Within HSE06, the (100) surface of Pd2Au8Al [C2/m] (13.8 Å film) is found to have a density of states within about 0.2 eV of the Fermi level of 0.257 states/eV per atom.
Within SCAN+rVV10, the (0001) surface of Pt3Te2 [R32] (10.6 Å film) (remark: doubtful: it includes the strain energy of another functional's geometry) is found to have a surface energy of 1.22 J/m².
Within LDA, germanium incorporated on the silicon sublattice (site 2 of 5) in SnSi5C6 [#8] (1 in 15) is found to have a calculated widest gap near the Fermi level of 2.038 eV and a calculated gap between filled and empty levels of 2.038 eV.
Within HSEsol+SOC, Bi3Au3Ba (0001) [#176] (9.6 Å film) (remark: doubtful: this k-mesh is coarse for a metal) is found to have a work function of 4.10 eV.
Tl9Pd13 [#164] was studied in LDA, where its density of states within about 0.4 eV of the Fermi level equals 0.378 states/eV per atom.
In6AuPd5 [#10] was studied in optB88-vdW (remark: doubtful: it includes the strain energy of another functional's geometry), where its energy of formation equals -0.33 eV per atom.
A neutral vacant ruthenium site (13-fold site) in Ru3WSi2 [#123] (24-atom cell, from the pure elements) was studied in HSE06 (remark: doubtful: it includes the strain energy of another functional's geometry), where its defect formation energy equals 3.27 eV.
Cu2Ag3Co [#12] was studied in HSE06 (remark: doubtful: it includes the strain energy of another functional's geometry), where its energy of formation equals 0.09 eV per atom.
Within r²SCAN+D3(BJ), ScMg2As2 [#164] is found to have a density of states within about 0.4 eV of the Fermi level of 0.442 states/eV per atom.
Cadmium incorporated on the gallium sublattice in GaIn2Sb3 [#4] (1 in 4) was studied in PBEsol, where its calculated gap between filled and empty levels equals 0.000 eV.
Platinum incorporated on the ruthenium sublattice in Al3Co2Ru [#123] (1 in 4) was studied in vdW-DF-cx, where its density of states within about 0.4 eV of the Fermi level equals 0.444 states/eV per atom.
Sn2GeTe4 [#2] was studied in r²SCAN+rVV10, where its density of states within about 0.4 eV of the Fermi level equals 0.367 states/eV per atom.
Within HSE06, Al4ZnAs4Se (11-20) [#160] (8.0 Å film) is found to have a surface energy of 0.71 J/m².
Aluminum incorporated on the copper sublattice in chalcopyrite copper gallium sulfide (1 in 10) was studied in r2SCAN (remark: doubtful), where its substitution energy equals 2.27 eV.
MgLaPt4Al2 [R-3m] was studied in PBEsol, where its density of states within about 0.4 eV of the Fermi level equals 0.372 states/eV per atom.
Silicon incorporated on the gallium sublattice (next to 1 As and 3 Sb) in Ga2AsSb [#31] (1 in 16) was studied in PBEsol, where its calculated gap between filled and empty levels equals 0.000 eV.
Sc2Sb2SeS [#99] was studied in PET-OMAD-S (machine-learned potential), where its energy of mixing from ScSbS and ScSbSe in the P4/nmm structure equals 9.577 meV/atom.
Within r2SCAN, silicon incorporated on the germanium sublattice in CoIrGe2 [#225] (1 in 16) is found to have a lattice constant a of 6.018 Å, a mean distance from the doped site to its 8 nearest neighbours of 2.539 Å and a change in volume per atom of -0.610 %.
Within HSE06, strontium pyrotantalate (110) [#12] (16.7 Å film) is found to have a mean distance to the nearest neighbour of 1.959 Å, a distance between the film's outermost nuclei of 15.64 Å and a shortest distance between two atoms of 1.818 Å.
Within PBEsol+DMFT, dicobalt silicide [#62] is found to have a largest lasting moment of a d shell in the paramagnet of 0.264 μB and a largest instantaneous moment of a d shell of 1.397 μB.
A neutral platinum interstitial in BiPtRaO6 [#149] (27-atom cell) was studied in LDA, where its density of states within about 0.4 eV of the Fermi level equals 0.605 states/eV per atom.
A neutral vacant palladium site (site 3 of 4) in Pd8YSr3 [#8] (36-atom cell) was studied in PBEsol, where its density of states within about 0.4 eV of the Fermi level equals 0.508 states/eV per atom.
Within LDA, a neutral P interstitial in Y2ZrP3 [I4/mmm] (30-atom cell) is found to have a density of states within about 0.4 eV of the Fermi level of 0.257 states/eV per atom.
Au3HgPt4Zr [#42] was studied in PBEsol, where its energy of formation equals -0.28 eV per atom.